SrCaAuSb (F-43m) (+1.5% strain along [100], no Poisson relaxation) was studied in PET-OMAD-S (machine-learned potential), where its lowest Γ-point phonon frequency excluding acoustic modes (imaginary reported as negative) equals 38.17 cm-1.
Within PET-OMat-S (machine-learned potential), Co4Ni (Immm) (-1.2% biaxial strain in the (100) plane) is found to have an energy difference ΔE with respect to the unstrained lattice of 3.643 meV atom⁻¹ and a half-trace of the in-plane stress tensor (compression negative) of -4.500 GPa.
FeB-type ZrGe was studied in SevenNet-l3i5 (machine-learned potential), where its formation energy from the elements equals -0.81 eV per atom.
Within SevenNet-0 (machine-learned potential), LaNdIn2O2 (Imma) is found to have a formation energy from the elements of -2.12 eV per atom.
NbVSe5 (Pnma) was studied in hybrid DFT (HSE06), where its formation energy from the elements equals -0.36 eV per atom.
Sr4Se2BrCl3 (Cm) was studied in PET-MAD-S 1.6 (machine-learned potential), where its lowest Γ-point phonon frequency excluding acoustic modes (imaginary reported as negative) equals 59.89 cm-1.
MoNi3 (P6_3/mmc) was studied in rSCAN, where its formation energy from the elements equals 0.00 eV per atom.
Within DFT (r2SCAN), ScPt3Al2 (P4/mmm) is found to have a cell volume per atom of 15.4 Å³/atom.
Within DFT (PBEsol), ZrCuGe (P-62m) (remark: without LO-TO splitting) is found to have an ω_max(Γ) of 275 cm-1.
CuPtSb (F-43m) was studied in hybrid DFT (HSE06), where its cell volume per atom equals 18.9 Å³/atom.
Within DFT (r2SCAN), SrSn3Te3Se (Amm2) is found to have a harmonic mean of the directional hole effective masses of 0.065 mₑ.
Rh2CuTi3 (Cmmm) (with the lattice vectors of Rh2CuAl3) was studied in DFT (PBEsol) (remark: without LO-TO splitting), where its ω_max(Γ) equals 315 cm-1.